Computed values

formula  space group  system  method  remark  substitutional energy [eV]
MoSn3S8  R-3m, #166  S-site Sb (next to 3 Sn), sublattice concentration 1/16  LDA  doubtful: it includes the strain energy of another functional's geometry  0.20
Ta2Si  I4/mcm  As substituting for Si, 1 in 8  r2SCAN+rVV10  -  0.88